First-principles data

Y-Al compound Y3Al [Pm-3m] by r2SCAN meta-GGA -> volume per atom 27.6 Å^3/atom
potassium sodium iron oxide (K2NaFeO3) [Cmme], (111) face by r2SCAN meta-GGA -> surface energy 0.61 J/m2